Calculated properties

r2SCAN+rVV10//rev-vdW-DF2 run on SiH2_ads on iridium (100) (remark: the same calculation in rev-vdW-DF2 missed its lab check) finished: formation energy (against SiH4(g) and H2(g)) = -2.13 eV